We ran revPBE on Cd2HfSnO6 in Cm, monoclinic and found that its mixing energy relative to CdSnO3 and CdHfO3 in the C2/m structure is 6.649 meV atom⁻¹.